When an yttrium–vacancy defect pair (Y_Hf–V_O) in ferroelectric orthorhombic hafnium dioxide (S = 1/2 center of charge +2 and roughly C1 symmetry, on the O site coordinated by 3 Hf at 2.10 Å on average) is calculated with DD-PBE0 on HSE06 geometries (remark: the electron may be partly the host's own), the total spin population on the Hf atoms is -0.03 electrons, the total spin population on the O atoms is 1.03 electrons and the total spin population on the Y atoms is 0.00 electrons.